DFT results

Q: What does r²SCAN give for the 96 O atoms in low-density a-InGaZnO4 model with ρ = 5.53 g·cm⁻³ (defect-free quenched configuration #1) (remark: such values missed their lab check; a learned potential made the glass)?
A: The mean size of the quadrupole coupling C_Q of ¹⁷O (over all) is 3.72 MHz, the mean size of the quadrupole coupling C_Q of ¹⁷O (over the 51 bonded to 3 metals) is 4.78 MHz and the mean size of the quadrupole coupling C_Q of ¹⁷O (over the 45 bonded to 4 metals) is 2.52 MHz.

Q: What does LAK on r²SCAN geometries give for the 96 O atoms in non-crystalline In–Ga–Zn oxide with [In]:[Ga]:[Zn] = 3:1:2 (defect-free quenched configuration #2) (remark: such values missed their lab check; a learned potential made the glass)?
A: The mean size of the quadrupole coupling C_Q of ¹⁷O (over all) is 3.02 MHz, the mean size of the quadrupole coupling C_Q of ¹⁷O (over the 32 bonded to 3 metals) is 4.20 MHz and the mean size of the quadrupole coupling C_Q of ¹⁷O (over the 64 bonded to 4 metals) is 2.43 MHz.